{"formula": "ordered In0.5Ga0.5N", "case": "film, in (100) orientation,, ~8 Å thick ({11-20} of the parent hexagonal lattice)", "xc": "LDA", "VBM depth below vacuum [eV]": 5.76}
{"formula": "AuAgSn4", "sg": "C2/m", "case": "germanium substituting for tin (GeSn), on 1 of 16 sublattice sites", "xc": "r²SCAN+rVV10", "energy of substitution [eV]": 0.44}